{"compound": "methylated a-SiO₂ (SiOCH model) with 2.8 Si-CH₃ and 1.4 OH per nm²", "system": "reaction O-H* + HfCl4 → O-HfCl3* + HCl at a full inhibitor layer of acetic acid (bound by AcOH + OH* → C2H3O2* + H2O; 0.7 per nm²), A = 1.45 nm², P = 10 Pa", "method": "transition-state theory on ωB97M-V//r2SCAN+rVV10", "remark": "not checked against measurements; one patch of a glass that a learned potential made; the slab may have a lower form; with estimated vibrations", "log10 of the site-normalised net rate (s⁻¹) at 150 °C, parallel reactions not considered": -3.1, "log10 of the site-normalised net rate (s⁻¹) at 250 °C, parallel reactions not considered": -2.4, "log10 of the site-normalised net rate (s⁻¹) at 350 °C, parallel reactions not considered": -2.1}
{"compound": "amorphous In-Ga oxide (In:Ga = 1:5)", "system": "Ga atom (with a share of the trapped electrons; neighbours O at 1.81, 1.88 and 1.89 Å; nearest metal In at 2.58 Å; 2.74 Å from the defect) at interstitial H (charge -1; as a hydroxyl; nearest metals Ga at 2.6 Å, Ga at 2.6 Å, Ga at 2.7 Å, Ga at 2.8 Å and Ga at 2.8 Å)", "method": "DFT (r2SCAN)", "remark": "a learned potential made the glass; metals trap two of the electrons, and in HSE06 such forms are almost never as stable as charge +1; includes a lasting rearrangement of the glass", "defect-induced increase in the s-electron population of the atom's sphere": 0.07}
{"compound": "solid Fe(thd)3", "system": "C2/c molecular crystal, 4 f.u. per primitive unit cell, hypothetical packing using the Sc analogue as template, disorder reduced to one ordered configuration", "method": "rev-vdW-DF2", "remark": "this method missed its lab check on differences between like compounds; this functional's sublimation energies depend on the pseudopotentials", "ΔE_sub (static, no vibrations) [kJ/mol]": 155.4, "enthalpy of sublimation at 298 K, estimated as the static sublimation energy minus 2RT [kJ/mol]": 150.4, "crystal dissociation energy into unrelaxed monomers [kJ/mol]": 161.1, "negative of the intramolecular strain energy in the crystal [kJ/mol]": -5.7}
{"compound": "fluorite-type CoSi2", "space_group": "Fm-3m", "system": "Cu on Co's site next to a vacancy of Co, in the lowest form on its migration path", "method": "RPBE", "remark": "a rival form or path lies close; not checked against measurements", "lowest eigenvalue of the elastic dipole tensor (positive for lattice expansion) [eV]": -2.4, "middle principal value of the elastic dipole tensor P_ij (positive = expands the crystal) [eV]": -1.2, "elastic dipole tensor, max. principal value (> 0 for expansion) [eV]": -0.6}
{"compound": "Rb–Xe pair (neutral atoms, isolated)", "system": "head-on approach along the lowest potential curve found, at the stated c.m. energy", "method": "scalar-relativistic CCSD(T)", "remark": "not checked against measurements", "closest-approach distance at 1000 eV [Å]": 0.703, "closest-approach distance at 3000 eV [Å]": 0.4926}
{"compound": "Ru(0001) + 1.3 N/nm² (adsorbed on the bare surface)", "system": "reaction N(g) → N(surface), 0.76 nm² slab cell", "method": "r2SCAN+rVV10", "remark": "this method missed its lab check", "mean reaction energy between zero coverage and this coverage [eV]": -6.22}
{"compound": "gaseous CH3N(CH3)CHCH2", "system": "10 Pa in a N₂ background of 100 Pa", "method": "unimolecular rate theory on r2SCAN-D4//PBE0-D3(BJ)", "remark": "the same calculation in ωB97M-V missed its lab check on main-group rates; faster routes may be missing", "log10 of the upper-bound overall first-order rate of one-step unimolecular decomposition in s⁻¹ at 100 °C": -16.5, "log10 of the upper-bound overall first-order rate of one-step unimolecular decomposition in s⁻¹ at 200 °C": -9.1, "log10 of the upper-bound overall first-order rate of one-step unimolecular decomposition in s⁻¹ at 300 °C": -4.2, "log10 of the upper-bound overall first-order rate of one-step unimolecular decomposition in s⁻¹ at 400 °C": -0.9, "T(k_tot,upper = 0.01 s⁻¹) for one-step unimolecular decomposition [°C]": 365}
{"compound": "single Ru atom adsorbed on Ir(111)", "system": "non-reacted adsorption configuration", "method": "DFT (PBEsol)", "remark": "the same calculation in r2SCAN+rVV10 missed its lab check", "energy required to remove the adatom from the surface to vacuum as a free atom [eV]": 5.67}